According to LAK ΔSCF on r2SCAN geometries, a Ga atom (neighbours O at 1.84, 1.87, 1.92, 2.07 and 2.09 Å; nearest metal Ga at 3.08 Å; 2.52 Å from the defect) at interstitial H (charge +1; as a hydroxyl; nearest metals Ga at 2.4 Å, Ga at 2.5 Å, Ga at 2.5 Å, Ga at 2.6 Å and Zn at 2.8 Å) in low-density amorphous InGaZnO₄ (5.24 g/cm³) (remark: not checked against measurements; a learned potential made the glass; without the cell's charged background, about 0.2 eV higher per unit of positive charge) has a Ga 2p chemical shift in binding energy, referenced to the average of all Ga sites in the defect-free film of 0.67 eV.